- the reaction Rh(cyclo[CCH2CH2CHCHCH2CH2CH])* → Rh* + cyclo[CCH2CH2CHCHCH2CH2CH]* on Rh(211) precovered with 15.0 O per nm², 1.07 nm² cell: harmonic transition-state theory on optB88-vdW//rev-vdW-DF2 (remark: the same calculation in rev-vdW-DF2 missed its lab check on clean surfaces' barriers; the surface itself rearranges; the layer rearranges into a higher form than its reference, and a lower one may exist; the search may have missed a lower arrangement of the layer; a lower path may have been missed; only an estimate, as no saddle converged) log10 of the reverse rate coefficient in s⁻¹ per surface site at 300 °C, for unit coverages of the reacting species 4.8
- reaction ScCp3* + H* → ScCp2* + CpH* on Sc/Si-terminated ScSi(010) (axes c < a < b): optB88-vdW//rev-vdW-DF2 (remark: this method puts whole depositions too far uphill; an adsorbate's ring lies on the surface, and has nearly left its metal) surface reaction energy ΔE, each adsorbate in its own cell -0.02 eV